{"formula": "wurtzite-derived zinc silicon nitride", "case": "+2% biaxial strain in (010), no Poisson relaxation", "xc": "PBE", "strain energy [meV per atom]": 11.69, "direction-averaged in-plane stress σ_ip (positive for tension) [GPa]": 8.663}
{"formula": "InGa3N3Sb", "sg": "Pmm2, #25", "case": "under uniaxial strain of +1.6% in the [100] direction, other dimensions fixed", "xc": "GFN1-xTB (tight binding)", "strain energy [meV per atom]": 1.855, "uniaxial stress σ (positive in tension) [GPa]": 2.098}